Computed values

With r2SCAN+rVV10, we obtain for F-43m AgI(110) on R-3m KPrO2(0001) an interfacial work of separation of 0.43 J m⁻², a shortest nearest-neighbour distance across the interface of 3.09 angstrom and an interface dipole Δ of 2.23 eV.
Calculations on a Ba3Zr electrode on HfO2 with DFT-r2SCAN (remark: a learned potential made the glass) yield a vacuum work function of the separated metal slab of 2.409 eV.
With DFT-HSE06, we obtain for germanium replacing silicon at the interface between Er3Si5(11-21) and Si(001) (1.69×10¹⁴ atoms/cm²) (remark: an idealized interface; the same calculation in r2SCAN failed its lab check) a ΔE_seg (bulk Si → interface) of -0.24 eV, an energy of segregation to the interface from within Er3Si5 of -0.19 eV and a transfer energy from bulk Si to bulk Er3Si5 of -0.05 eV.
With r2SCAN with HSE06 band edges, we obtain for the WSi2–Si(001) interface, with Se segregated at the interface (remark: this method failed its lab check) an n-type SBH of 0.54 eV and a p-type SBH of 0.57 eV.
Calculations on Fm-3m TaC(100) on R-3m Bi(0001) with r2SCAN+rVV10 yield an interfacial work of separation of 0.71 J m⁻², a shortest nearest-neighbour distance across the interface of 2.91 angstrom and a work function difference (TaC minus Bi) of -0.50 eV.
With HSE06 + SOC, we obtain for the GaSb/In0.625Al0.375As0.5625Sb0.4375 interface, coherently strained to (110)-oriented GaSb a conduction band offset of In0.625Al0.375As0.5625Sb0.4375 with respect to GaSb of -0.253 eV, a valence band offset of GaSb with respect to In0.625Al0.375As0.5625Sb0.4375 of 0.435 eV, a calculated Eg(GaSb) of 0.593 eV and a calculated Eg(In0.625Al0.375As0.5625Sb0.4375) of 0.775 eV.
With r2SCAN+rVV10, we obtain for a c-BN(110)/cubic Cs2PtCl6(110) stack an interfacial work of separation of 0.27 J m⁻², a shortest nearest-neighbour distance across the interface of 2.24 angstrom and an interface dipole Δ of 0.58 eV.
Calculations on trigonal SrMg2As2(0001) grown on orthorhombic Na2S5(110) with r2SCAN+rVV10 with HSE06 band edges yield a valence band offset of SrMg2As2 with respect to Na2S5 of 1.40 eV and a conduction band offset of SrMg2As2 with respect to Na2S5 of 0.48 eV.
With r2SCAN+rVV10, we obtain for the Sb(01-12)–WS2 monolayer interface an unrelaxed work of separation W_sep of 0.340 J m⁻², an interfacial separation d_int of 3.40 angstrom, a WF of the contact of 4.149 eV and a vacuum level (VL) shift due to the added sheet of 0.156 eV.
Calculations on Pmc21 AlInN2(100) [wurtzite (11-20)] on R-3 CaSnF6(01-12) with r2SCAN+rVV10 with HSE06 band edges yield a valence band offset of AlInN2 with respect to CaSnF6 of 4.41 eV and a conduction band offset of AlInN2 with respect to CaSnF6 of -1.05 eV.
With r2SCAN+rVV10 with HSE06 band edges, we obtain for rhombohedral CrGeTe3(0001) grown on trigonal AgScSe2(10-10) a valence band offset of CrGeTe3 with respect to AgScSe2 of 0.63 eV.
With DFT-r2SCAN, we obtain for a Re electrode on HfO2 (remark: a learned potential made the glass) a vacuum work function of the separated metal slab of 4.535 eV and an unrelaxed work of separation of 2.773 J m⁻².
Calculations on orthorhombic GeF2(100) grown on trigonal MgI2(01-11) with r2SCAN+rVV10 with HSE06 band edges yield a valence band offset of GeF2 with respect to MgI2 of -1.05 eV and a conduction band offset of GeF2 with respect to MgI2 of -0.05 eV.
Calculations on orthorhombic MgTi2O5(001) grown on SiC(110) [F-43m] with r2SCAN+rVV10 with HSE06 band edges yield a valence band offset of MgTi2O5 with respect to SiC of -2.00 eV and a conduction band offset of MgTi2O5 with respect to SiC of 0.23 eV.
Calculations on the CoSn2–InP(001) interface with DFT-r2SCAN yield an interface energy of 0.63 J m⁻².
With HSE06 + SOC, we obtain for In0.6875Ga0.3125As0.5P0.5/In0.875Ga0.125P on InP(001) a conduction band offset of In0.875Ga0.125P with respect to In0.6875Ga0.3125As0.5P0.5 of 0.176 eV, a valence band offset of In0.6875Ga0.3125As0.5P0.5 with respect to In0.875Ga0.125P of 0.224 eV, a calculated Eg(In0.6875Ga0.3125As0.5P0.5) of 0.945 eV and a calculated Eg(In0.875Ga0.125P) of 1.345 eV.
Calculations on the KNbO3/K0.5Ag0.5TaO3 interface, coherently strained to (001)-oriented SrTiO3 with a dielectric-dependent hybrid + SOC (remark: this method failed a lab check: barrier for electrons) yield a conduction band offset of K0.5Ag0.5TaO3 with respect to KNbO3 of 0.795 eV.
Calculations on the 4H-SiC–B0.9Hf0.1O0.94N0.4 interface with DFT-r2SCAN (remark: a learned potential made the glass) yield a density ρ of the insulating film of 2.717 g/cm3 and a gate dielectric optical permittivity ε_opt of 2.616.
With r2SCAN+rVV10, we obtain for a 1T-PdTe2(0001)/TiO2(101) [I41/amd] stack a shortest nearest-neighbour distance across the interface of 2.99 angstrom and an interface dipole Δ of -0.40 eV.
With r2SCAN+rVV10, we obtain for Fd-3m La2Zr2O7(110) on Fm-3m Pt(110) (remark: this method missed its lab check) a clamped-ion relative permittivity of the film in the thickness direction of 4.48.
With r2SCAN+rVV10 with HSE06 band edges, we obtain for tetragonal ZnSiAs2(100) grown on cubic GaP(100), lattice match 2 (remark: not checked against measurements) a valence band offset of ZnSiAs2 with respect to GaP of 0.38 eV and a conduction band offset of ZnSiAs2 with respect to GaP of -0.14 eV.
With HSE06 + SOC, we obtain for InP/Hg0.375Zn0.625Se on InP(110) a valence band offset of InP with respect to Hg0.375Zn0.625Se of 0.070 eV, a calculated Eg(InP) of 1.384 eV and a calculated Eg(Hg0.375Zn0.625Se) of 1.080 eV.
Calculations on a hexagonal MoSe2(0001)/cubic CeO2(111) stack with r2SCAN+rVV10 yield an interfacial work of separation of 0.37 J m⁻², a shortest nearest-neighbour distance across the interface of 3.07 angstrom and an interface dipole Δ of -0.02 eV.
With r2SCAN+rVV10 with HSE06 band edges, we obtain for Fm-3m Rh(110) on C2/c SrGeO3(10-1) (remark: this method failed a lab check: a barrier's change between two metals on one substrate) an n-type SBH of 1.32 eV and a p-type SBH of 3.94 eV.